Calculations on NbTeOF7 (Cm) with r²SCAN+rVV10 yield a magnetization M of 0.0 μB/atom.

Calculations on Co2CrMgP2 (101) (P2_1/m) with r²SCAN yield a surface energy per unit area of 1.4 J/m².

Calculations on IrCoRe3 (Cmcm) with r²SCAN yield a calculated band-gap energy of 0.0 eV.

Calculations on MgGa2GeN4 (I-42m) (temperature: 300) with r²SCAN yield a r2SCAN Boltzmann-transport lattice thermal conductivity κl along the best-conducting direction at room temperature of 89.52 W/(m K), an isotopically pure average lattice thermal conductivity at room temperature (r2SCAN, BTE) of 97.15 W/(m K), a relative weight of four-phonon processes in the scattering of heat-conducting phonons at room temperature (r2SCAN Boltzmann transport) of 2.3 %, a phonon MFP at 50% of cumulative κL at room temperature from the Boltzmann transport equation with r2SCAN of 315.6 nm, a r2SCAN phonon thermal conductivity in the a direction at room temperature from Boltzmann transport theory of 89.18 W/(m K) and a b-axis κl at room temperature obtained by solving the BTE with the r²SCAN functional of 89.18 W/(m K).

With r²SCAN+U, we obtain for Cs4FeRuO6 (C2) a G of 19 GPa and a modulus of elasticity of 51 GPa.

Calculations on ScV2MoC3H (R3m) (spin-orbit: if heavy) with r²SCAN yield a r2SCAN logarithmically averaged phonon energy ħω_log, with the spin-orbit coupling correction if any of 37.3 meV, a clean-limit London penetration depth (r2SCAN, with any spin-orbit correction) of 100 nm, a ξ0 (clean limit, r2SCAN + any SOC correction) of 9 nm, a relative width of the superconducting gap distribution on the Fermi surface in r2SCAN, with any spin-orbit coupling correction of 52 % and a r2SCAN λ⟨ω²⟩ with spin-orbit correction where applied of 2441 meV².

With r²SCAN+rVV10, we obtain for Na3C4S (P3m1) a compression modulus of 49 GPa.

Calculations on Sb2TeSe2 (R3m) with HSE06 yield a calculated direct band gap of 0.65 eV.

With r²SCAN+U, we obtain for V2SrBaO6 (Cmc2_1) an enthalpy of formation of -2.9 eV atom⁻¹.

With r²SCAN, harmonic, we obtain for PtTa4P (P4/mcc) (element: Pt) a one-dimensional root-mean-square displacement of platinum at 298 K from r2SCAN of 0.056 Å.

With r²SCAN+rVV10, we obtain for GeNbTe (P4/nmm) a calculated band-gap energy of 0.0 eV.

Calculations on Ni2WC8N8 (I4/mcm) with r²SCAN yield a magnetization M of 0.0 μB/atom.

With Boltzmann equation in r²SCAN+rVV10, with As's mass set to 31, we obtain for PdBa4As2 (I-42d) (temperature: 300, mass of: As, mass: 31.0) a wave-like tunneling fraction of the lattice thermal conductivity at room temperature from the Boltzmann transport equation in r2SCAN with the mass of one element altered of 11.10 %, a Γ_4ph/Γ_total of heat-carrying phonons at room temperature (r2SCAN, BTE, mass of one element changed) of 9.1 %, a phonon mean free path at 50% cumulative lattice thermal conductivity at room temperature (BTE, r2SCAN, one element's mass changed) of 28.3 nm, a κph,a (300 K, r2SCAN BTE, modified mass for one atomic species) of 1.16 W/(m K), a r2SCAN lattice thermal conductivity κ_lat in the b direction at room temperature from the Boltzmann transport equation with one element's mass altered of 1.16 W/(m K) and a lattice thermal conductivity along the c axis at room temperature (BTE, r2SCAN, one element's mass modified) of 1.37 W/(m K).

Calculations on BiSnRb (I-42d) with r²SCAN yield a compression modulus of 13 GPa.

Calculations on NbTaCd2O6 (Ima2) with r²SCAN yield a magnetization M of 0.0 μB/atom.

Calculations on Pt3CaO6 (Cmmm) (temperature: 300, grain: 1000) with r²SCAN yield a lattice thermal conductivity along the c axis at room temperature (BTE, r2SCAN) of 50.32 W/(m K).

Calculations on V2SiO4 (Fd-3m) with r²SCAN+U yield a calculated direct band gap of 2.41 eV.

Calculations on RuZnSn (Fdd2) with r²SCAN yield a calculated band-gap energy of 0.0 eV.

With at 0 K, r²SCAN+D4, we obtain for cinnabar-type mercury selenide a maximum n³r (clamped) of 127.3 pm/V, a n³r^S/ε in the optimum orientation (ε ∥ applied field) of 6.93 pm/V and a largest clamped electro-optic coefficient of 4.90 pm/V.

Calculations on LaPd3Se4 (Pm-3n) with r²SCAN yield an enthalpy of formation of -1.0 eV atom⁻¹.

Calculations on AlB2-type calcium diboride with anisotropic Eliashberg theory in PBEsol yield an anisotropic Eliashberg Tc of 47.6 K.

With r²SCAN, we obtain for RuTcY (011) (Imma) a surface energy per unit area of 1.8 J/m².

Calculations on PaS (Fm-3m) with r²SCAN yield a compression modulus of 128 GPa.

With isotropic Eliashberg theory in PBEsol, we obtain for Zr6N5 (P4/mmm) a Tc (isotropic Migdal–Eliashberg) of 11.1 K.

Calculations on Sn2OIF (P2_1/m) with Meep, on r²SCAN with the gap of HSE06 yield a wire-grid extinction ratio (ER) at λ = 248 nm of 42.6 dB and a TM transmittance of the wire-grid polarizer at 248 nm of 42 %.

Calculations on Ag2Ba3Si2Te8 (101) (I-42d) with r²SCAN+rVV10 yield a surface energy per unit area of 0.5 J/m².

With the Bethe-Salpeter equation (on r²SCAN's bands), we obtain for NaZn2Cr2O10H3 (C2/m) an Eb^BSE (lowest singlet exciton) of 1.585 eV, an energy of the first bright exciton relative to the lowest singlet exciton of 420 meV, a splitting between the lowest singlet and the first non-dark singlet of 17 meV, a total oscillator strength of the first bright excitonic transition of 0.34 per nm³, an oscillator strength of the first bright exciton along its strongest polarization direction of 1.0 per nm³ and a singlet–triplet exchange splitting of the lowest exciton of 396.9 meV.

Calculations on GaMgON (Pca2_1) with r²SCAN yield a r2SCAN Boltzmann-transport lattice thermal conductivity κl along the best-conducting direction at room temperature of 65.38 W/(m K).

Calculations on FeIr8 (I4/mmm) with r²SCAN yield a mass per unit volume of 20.98 g/cc, a decomposition energy (negative if stable) of 38 meV/atom, a cohesive energy per atom of 6.88 eV atom⁻¹ and an electronic DOS g(EF) of 0.87 per eV per atom.

Calculations on CuPt4La (P-6m2) with r²SCAN yield a G of 60 GPa and a modulus of elasticity of 161 GPa.

With HSE06, we obtain for RuLa3NaO6 (R-3c) an IR intensity of the strongest mode (HSE06) of 1681 km/mol per formula unit, a total IR intensity per unit volume (HSE06) of 56.55 km/mol per Å³, a HSE06 intensity of the strongest IR band as a share of the total IR intensity of 20 % and a highest Γ-point phonon frequency without LO–TO splitting (HSE06) of 565 cm^-1.

With r²SCAN, we obtain for copper aluminum disulfide (P-42c) an enthalpy of formation of -1.0 eV atom⁻¹.